Compound  Space group  Case  Theory  Remark  Result
low-density a-InGaZnO4 model with ρ = 5.24 g·cm⁻³  -  O atom (bonded to 3 In; 3.42 Å from the defect) at an O vacancy (charge 0; the missing O was bonded to 2 In and 1 Ga; nearest metals In at 1.7 Å, In at 1.8 Å, Ga at 2.2 Å, Ga at 2.9 Å and In at 3.4 Å)  HSE06 on r²SCAN geometries  such values missed their lab check; a learned potential made the glass  quadrupole coupling C_Q of ¹⁷O 5.98 MHz
B1 MgO  -  gold incorporated on the magnesium sublattice (Au_Mg)  DD-RSH-CAM  spin-orbit coupling matters here, and is left out; less sure for a partly filled d or f shell; the host's gap may be too wide; this method missed its lab check  transition level above valence band (+3/+2) 1.87 eV; transition level below conduction band (+3/+2) 6.65 eV; transition level above valence band (+2/+1) 2.35 eV; transition level below conduction band (+2/+1) 6.18 eV; transition level above valence band (+1/0) 3.58 eV; transition level below conduction band (+1/0) 4.94 eV
amorphous In-Zn oxide (In:Zn = 1:3)  -  O atom (bonded to 1 In and 3 Zn; 3.61 Å from the defect) at interstitial H (charge -1; as a hydroxyl; nearest metals Zn at 2.6 Å, In at 2.7 Å, In at 2.8 Å, Zn at 2.9 Å and Zn at 2.9 Å)  HSE06 on r²SCAN geometries  such values missed their lab check; a learned potential made the glass; it may ionize in a larger cell; metals trap two of the electrons, and in HSE06 such forms are almost never as stable as charge +1  quadrupole coupling C_Q of ¹⁷O -2.57 MHz
thermally activated (plasma-free) ALD of WSi2 on tetragonal WSi2(112) with Si termination, half-cycles in the order WCl5, SiH3Cl  -  doses: 10 Pa for 2 s then 100 Pa for 10 s, with 5 s purges  a mean-field microkinetic model on r²SCAN+rVV10//rev-vdW-DF2 (worse than guessing on published processes)  this model missed its lab check; some by-products' volatility is assumed; saturation is unsure, as dense layers rebuild the surface; no growth of WSi2, with solid WCl2 favoured; that may be false, as this functional puts deposition too far uphill; not yet steady  net Si growth per cycle (100 °C) -0.016 atoms/nm²; net W growth per cycle (100 °C) 0.00 atoms/nm²
MoOCl4 adsorbed on bare β-Mo2N(001)  -  coverage 0.69 per nm², intact  r²SCAN+rVV10  this method missed its lab check; the surface is metastable, as it has a lower form  adsorption energy (negative if bound) -6.73 eV
amorphous In-Ga-Zn-O (In:Ga:Zn = 2:2:1)  -  Ga atom (bonded to 4 O at 1.85 to 1.90 Å) (the lower in coupling of 2 such), melt-quench model no. 7, without defects  r²SCAN with semicore states  such values missed their lab check; a learned potential made the glass  quadrupole coupling C_Q of ⁷¹Ga 11.9 MHz
α-Al2O3  R-3c  aluminum-site vacancy (V_Al), μ_tot(q = +1) = 2 μB, μ_tot(q = 0) = 3 μB, q = 0 in a metastable atomic configuration  DFT (r2SCAN)  the spin is unsure; a lower electronic state was found; the carrier changes its orbital on the way; one vibration describes it poorly; one charge would lose its carrier to a band; from an extrapolated curve; such barriers missed their lab check, and real ones can be far lower  classical capture barrier from the configuration-coordinate curves (hole capture at charge 0) 0.81 eV
amorphous Si3N4 surface with 4.3 NH2 nm⁻² and 4.3 NH nm⁻²  -  reaction [C5H7O2]* + RuO4 → [C5H7O2]O2RuO2* at a full inhibitor layer of acetylacetone (enol) (bound by Hacac + NH2* → C5H7O2* + NH3; 3.4 per nm²), lateral cell area 1.16 nm², under 10 Pa of gas  transition-state theory on HSE06-D3(BJ)//r²SCAN+rVV10  not checked against measurements; its edge-sharing tetrahedra may be unusually reactive; one patch of a glass that a learned potential made; the slab has a lower form; with estimated vibrations  Arrhenius activation energy of the reaction from the adsorbed state (250 °C) 0.13 eV; log10 of the rate constant of the reaction from the adsorbed state in s⁻¹ (250 °C) 10.6; log10 of the reverse rate constant in s⁻¹ (250 °C) -8.9; log10 of the forward rate per site in s⁻¹, ignoring the reverse reaction (250 °C) 2.2
second activated complex formed as water breaks the Ga–As bond of Ga(OH)2(H2O)-AsH2 (a cluster mimicking GaAs) in an aqueous medium  -  4 further explicit waters, in pure water, hydrolysis; at this point: Ga-As breaks  ωB97M-V/SMD//B3LYP-D4  -  Ga-As Wiberg bond order (bond to the leaving group) 0.25; intrinsic atomic orbital charge on the central Ga 1.28 e; intrinsic atomic orbital charge on the leaving As 0.21 e
Ne + Hg system (two neutral atoms in free space)  -  energies in the center-of-mass system, classical scattering by the repulsive branch of the lowest state identified  scalar-relativistic CCSD(T)  not checked against measurements  momentum-transfer cross section (at 100 eV) 3.74 Å²; momentum-transfer cross section (at 300 eV) 2.22 Å²; momentum-transfer cross section (at 1000 eV) 1.13 Å²; momentum-transfer cross section (at 3000 eV) 0.558 Å²
wurtzite AlN with Yb on 4.17% of the cation sites  -  stress-free, one quasi-random Al46Yb2N48 cell  DFT-PBEsol  the same calculation in r2SCAN+rVV10 missed its lab check  optical permittivity perpendicular to c 4.67; optical permittivity along c 4.89
the gas-phase dissociative ionization e⁻ + SiMe3(nPr) → SiMe2(nPr)⁺ + CH3 + 2 e⁻  -  -  ωB97M-V//ωB97X-D3(BJ)  not checked against measurements  thermochemical threshold energy at 0 K 9.88 eV
gaseous ZnH(vinyl)⁻  -  doublet, anion of: hydrido(vinyl)zinc  ωB97X-D3(BJ)  more diffuse functions might bind the anion more; the ion is at best metastable  Zn-H distance (center to ligand) 1.612 Å; Zn-C distance (center to ligand) 2.010 Å; C-Zn-H angle 132 degrees
gaseous [Sc(SiMe3)3]2  -  -  PBE0-D3(BJ)  -  shortest Sc-Si distance (centre to ligand) 2.741 Å; longest Sc-Si distance (centre to ligand) 2.802 Å; intrinsic atomic orbital charge on the central Sc 0.76 e; Bader charge on the central Sc 1.57 e; distance between the two central atoms 2.761 Å
amorphous SiO2 with 4.1 OH per nm²  -  full inhibitor layer of ethanol (bound by EtOH + OH* → C2H5O* + H2O), 1.45 nm² cell, 3.4 molecules per nm²  rev-vdW-DF2//r²SCAN+rVV10  r2SCAN+rVV10 missed its lab check on layers' densities and losses; one patch of a glass that a learned potential made; the slab has a lower form; this layer may not form  mean reaction energy per molecule -0.10 eV; reaction energy of putting back the most weakly held molecule 0.00 eV
Al–Cp bond cleavage in adsorbed Al(CH3CH(CH2)CH3)(Cp) that leaves both Al(CH3CH(CH2)CH3) and Cp bound to Al/Co-terminated CoAl(110)  -  -  RPBE//rev-vdW-DF2  the program warned about an electronic state  activation barrier from the adsorbed reactant 0.31 eV